Computed values

gaseous SnH2(CO), name: carbonyldihydridotin by binary-encounter-Bethe (BEB) theory on Hartree-Fock orbitals with an ωB97M-V threshold (remark: not checked against measurements) -> maximum total electron-impact ionization cross section 7.85 Å², incident electron energy at maximum ionization cross section 60 eV
gaseous BH3(py), name: trihydrido(pyridine)boron by binary-encounter-Bethe (BEB) theory on Hartree-Fock orbitals with an ωB97M-V threshold (remark: not checked against measurements) -> maximum total electron-impact ionization cross section 14.6 Å², incident electron energy at maximum ionization cross section 74 eV
gaseous SiH(NHtBu)2, name: bis(tert-butylamido)hydridosilicon by binary-encounter-Bethe (BEB) theory on Hartree-Fock orbitals with an ωB97M-V threshold (remark: not checked against measurements) -> maximum total electron-impact ionization cross section 28.9 Å², incident electron energy at maximum ionization cross section 74 eV
gaseous SiH(OEt)3, name: triethoxysilane by binary-encounter-Bethe (BEB) theory on Hartree-Fock orbitals with an ωB97M-V threshold (remark: not checked against measurements) -> maximum total electron-impact ionization cross section 22.9 Å², incident electron energy at maximum ionization cross section 82 eV